First-principles data

According to DFT (PBEsol), Co2Pt2Ni3 (C2/m) (+2.4% [010] uniaxial strain) has a mean atomic volume of 12 Å³ per atom.
According to SevenNet-0 (machine-learned potential), Hf2Ti2Cd2AlGa (Pmm2) has a bulk modulus of 100 GPa.
At the r2SCAN meta-GGA level, Ga2In4AsSb5 (Pmm2) shows a theoretical density of 5.564 g/cm³, an average nearest-neighbor distance of 2.681 Å, a lattice constant a of 4.484 Å, a unit-cell parameter b of 13.48 Å, a length of lattice vector c of 6.332 Å and an average distance from the In site to its 4 nearest neighbors of 2.803 Å.
According to HSE06 hybrid DFT, Rh2In2Sn (P-3m1) has a mean atomic volume of 19 Å³ per atom.